HISS gives a v_{Ge} center in α-quartz germanium dioxide (μ_tot(q = -3) = 1 μB, μ_tot(q = -4) = 0 μB) (remark: one charge is never the lowest (negative U); an unsure charge correction; one vibration describes it poorly; from an extrapolated curve; such barriers missed their lab check, and real ones can be far lower) a classical capture barrier from the configuration-coordinate curves (hole capture at charge -4) of 1.83 eV. r²SCAN+rVV10 gives the ligand transfer F* + Si(CH3)4 → CH3* + SiF(CH3)3, which hands CH3 to a top Hf atom (originally bonded to 6 F) on amorphous HfOF2 (1.39 nm² cell) (remark: one site of one small amorphous model) a length of the new C-Hf bond in the product of 2.16 Å. ωB97X-D3(BJ) gives the oxidative addition (OA) saddle point of the gas-phase reaction Mo(C6H6)(CO)2 + CH3OH → MoH(C6H6)(CH3O)(CO)2 (on the singlet surface) a magnitude of the imaginary frequency of 1045 cm-1, a C-H distance (additional bond between the two reactants) of 1.83 Å, a C-H Mayer bond order (additional bond between the two reactants) of 0.15 and a total Hirshfeld charge on the first reactant's atoms of 0.23 e. GGA-PBEsol predicts that Br at the coincidence interface of Cu(111) with bcc Ta(110) (one solute atom per 0.78 nm², matched at 14:10 surface cells, rotated by 10.2°, Ta strained by 3.1% and -2.7%) (remark: the same calculation in r2SCAN missed its lab check; an idealized interface, with no sites tried inside the Ta; the conductor would break within itself first) has a Rice-Wang change in the work of separation per solute atom (negative if embrittling) (solute on the Cu fracture surface) of -3.09 eV. HSE06 on r²SCAN geometries predicts that a Zn atom (bonded to 4 O; to 5 O without the defect; 3.29 Å from the defect) at an O vacancy holding one H (charge +1; as H on metal; the missing O was bonded to 2 Ga and 1 Zn; nearest metals Ga at 1.8 Å, Zn at 2.0 Å, Ga at 2.8 Å, Zn at 3.3 Å and Ga at 3.5 Å) in amorphous In-Ga-Zn-O (In:Ga:Zn = 1:3:2) (remark: such values missed their lab check; a learned potential made the glass; includes a lasting rearrangement of the glass) has a quadrupole coupling C_Q of ⁶⁷Zn of -42.9 MHz. HISS gives interstitial O near the interface of SiO2 on the polar faces of GaN (5.1 Å into the GaN from interface 2, the N face, (000-1), of GaN against SiO2, bonded to 4 Ga at charge +2, bonded to 3 Ga at charge -2) (remark: one site in one model; the same calculation in HSE06 missed its lab check) an effective correlation energy U (charge -1) of -1.23 eV. r²SCAN+rVV10 gives one Sc atom on free-standing monolayer 1H-WSe2 with a vacancy of one W and all its six Se neighbours (at the transition state for passing through) a distance from the sheet's mid-plane of 1.17 Å, a Bader charge of Sc of 1.62 e, a Hirshfeld moment of Sc of 0.09 μB, a net spin moment of 1 μB, a shortest Sc-Se distance of 2.59 Å and a shortest Sc-W distance of 2.93 Å. RPBE//r²SCAN+rVV10 gives hydroxylated MgO(111), with 13.1 bridging OH per nm², after adsorbing 2.2 HCl per nm² (0.92 nm² cell) a shift of the vacuum level from the unmodified surface (against the potential deep in the slab) of 2.58 eV. r²SCAN+rVV10 predicts that a shorted capacitor of polar (Pca21) ZrO2 (001) between Ti-ended TiN(111) electrodes (8 cation planes thick, rock-salt TiN strained to fit the film, abrupt single-domain model, polarization counted from cubic fluorite, with 1/2 O removed for each outermost cation at its top interface, polarized away from the top interface) (remark: not checked against measurements; a band edge is near the Fermi level in r2SCAN+rVV10, so carriers may spill into the film in the reference capacitor; electrons in the film probably pin an interface's barrier in the reference capacitor) has a shift of the top interface's electron barrier from the stoichiometric interface's of 0.00 eV. transition-state theory with Eckart tunneling on r²SCAN-D4//ωB97X-D3(BJ) gives the gas-phase protolysis SiH2INH2 + NH3 → SiH2(NH2)2 + HI (remark: the same calculation in ωB97M-V missed its lab check on rates; a lower saddle may exist) a log10 of the rate constant in cm³ molecule⁻¹ s⁻¹ (100 °C, high-pressure limit) of -19.0, a log10 of the rate constant in cm³ molecule⁻¹ s⁻¹ (200 °C, high-pressure limit) of -17.9, a log10 of the rate constant in cm³ molecule⁻¹ s⁻¹ (300 °C, high-pressure limit) of -17.1 and a log10 of the rate constant in cm³ molecule⁻¹ s⁻¹ (400 °C, high-pressure limit) of -16.6. r²SCAN predicts that an In atom (neighbours O at 2.10, 2.11, 2.15, 2.29 and 2.42 Å; H at 1.90 Å; nearest metal In at 3.15 Å; 1.9 Å from the defect) at an O vacancy holding two H (charge 0; as two H on metals; the missing O was bonded to 2 In and 2 Zn; nearest metals In at 2.2 Å, In at 2.2 Å, Zn at 2.4 Å, Zn at 3.1 Å and Zn at 3.1 Å) in amorphous In-Ga-Zn oxide (In:Ga:Zn = 2:1:3) (remark: not checked against measurements; a learned potential made the glass; with the core hole its sign may differ) has an initial-state In 1s binding-energy shift (relative to its element's mean in the defect-free film) of -0.21 eV and an initial-state In 1s binding-energy shift (relative to the same atom without the defect) of 0.09 eV. GGA-PBEsol predicts that the band of the bend of OH bonded to Si (mixed with the Si-O stretch of OH bonded to Si; motion of the slab's own bonds; 4 modes per cell) at the reacting site before the step O-H* + RuCpEt(CO)2 → O-Ru(C5H5)(CO)2* + C2H6 on α-cristobalite SiO2(101) with 4.9 single silanols per nm² (1.6 nm² cell) (remark: such values missed their lab check in r2SCAN+rVV10) has a harmonic wavenumber (intensity-weighted mean) of 992 cm-1. r²SCAN+rVV10 predicts that a (001)-oriented ferroelectric PbZr0.5Ti0.5O3 film (P4mm) sandwiched between short-circuited nickel-terminated NiAl(001) electrodes (17 cation planes thick, ending in PbO, ordered alloy, CsCl-type NiAl strained to fit the film, abrupt single-domain model, planes counted from the interface that the polarization points away from) (remark: not checked against measurements) has a density of states at the Fermi level in cation plane 13 of 0.00047 per eV per cation, a density of states at the Fermi level in cation plane 14 of 0.00076 per eV per cation, a density of states at the Fermi level in cation plane 15 of 0.0096 per eV per cation, a density of states at the Fermi level in cation plane 16 of 0.022 per eV per cation and a density of states at the Fermi level in cation plane 17 of 0.13 per eV per cation. HSE predicts that a Pt_{Mo} center in 2H-molybdenum ditelluride (remark: spin-orbit coupling matters here, and is left out; less sure for a partly filled d or f shell; a charge may not be stable) has a transition level above valence band (0/-1) of 0.82 eV, a transition level below conduction band (0/-1) of 0.39 eV, a transition level above valence band (-1/-2) of 1.05 eV and a transition level below conduction band (-1/-2) of 0.16 eV. LAK on r²SCAN geometries gives an O atom (bonded to 2 In and 2 Zn at 1.94 to 2.24 Å) (the higher in coupling of 2 such) in amorphous In-Zn-O with In:Zn = 2:1 (sample 7, generated by quenching, no defect introduced) (remark: such values missed their lab check; a learned potential made the glass) a quadrupole coupling C_Q of ¹⁷O of -1.86 MHz. HISS predicts that interstitial H in zinc-blende GaP (F-43m) (net spin 1 μB at charge 0 and 0 μB at charge -1, in a metastable form at charge 0) (remark: one charge is never the lowest (negative U); such barriers missed their lab check, and real ones can be far lower) has a Marcus capture barrier (hole capture at charge -1) of 0.06 eV.